Computed values

Crystal, Symmetry, System, Theory, Remark, Workfunction [eV]
trigonal nickel aluminum selenide Ni2Al2Se5, "P-3m1, #164", "two-dimensional structure, 2-layer slab", SCAN+rVV10, not the ground state; doubtful, 3.89
cubic titanium rhodium boride Ti2Rh6B (111), "Fm-3m, #225", 18.0 Å thick film, SCAN+rVV10, -, 5.38